DFT results

At the LDA level, Co3Fe5 [No. 229] shows a density of states within about 0.2 eV of the Fermi energy of 0.413 states/eV per atom, a spin polarization near EF of -24.84 % and a largest atomic spin magnetic moment of 2.750 μB.